Computed values

r²SCAN predicts that YbNiSi$_{2}$ in #63 has a crystallographic density D$_{x}$ of 7.45 g/cc, an energy relative to competing phases of 95 meV/atom, a cohesive energy per atom of 4.67 eV per atom and a DOS at the Fermi level of 0.44 per eV per atom. r2SCAN+rVV10 predicts that Ba2Cu3O4Cl2 in I4/mmm has a formation energy of -1.81 eV per atom. PBE gives CoNiSi in #189 a crystallographic density D$_{x}$ of 7.41 g/cc, a cohesive energy per atom of 5.22 eV per atom and a DOS at the Fermi level of 0.86 per eV per atom. r2SCAN+U predicts that FeAsO$_{4}$ in #109 has a magnetic energy difference ΔE = E$_{other}$ − E$_{FM}$ (lowest-energy other order) of -90.6 meV per magnetic atom. HSE06 with spin-orbit coupling gives AcNbO$_{4}$ in #88 a theoretical electronic band gap of 6.09 eV. r2SCAN+rVV10 predicts that NaBe(SO$_{4}$)(OH) in #14 has a mean atomic volume of 11.1 Å³/atom. r2SCAN+rVV10 predicts that Hg3IBr5 in Cmc21 has a bulk modulus B$_{0}$ of 12 GPa. r²SCAN predicts that La4Cu5Sb8 in P4mm has a formation energy of -0.76 eV per atom.